| Compound | System | Functional | Remark | Solution energy (from the free gas, negative if bound) [eV] | Zero-point correction to the solution energy [eV] |
|---|---|---|---|---|---|
| amorphous phase of Ta2O5 | one He atom, lowest-energy site in one cell, centered 3.16 Å from the nearest atom of the pristine glass, shortest contact He–O 3.16 Å | r2SCAN+rVV10 | not checked against measurements; a learned potential made the glass | -0.06 | 0.01 |